First-principles data

Sm3WO6Cl3 (P63/m), (10-10) surface
functional: r2SCAN+rVV10
remark: 4f levels left out
ionization energy: 6.91 eV

rhombohedral scandium indium sulfide ScInS₃ (R3m)
functional: vdW-DF-cx
D_calc: 3.72 g/cc
energy relative to the most stable decomposition products: 50 meV atom⁻¹

orthorhombic CP₂Sc₄ (Pbam)
functional: r2SCAN meta-GGA
shear elastic modulus: 67 GPa
Young modulus: 165 GPa

orthorhombic hafnium titanium carbide HfTi₂C (Cmmm), (130) face
functional: r2SCAN meta-GGA
γ_surf: 2.11 J/m2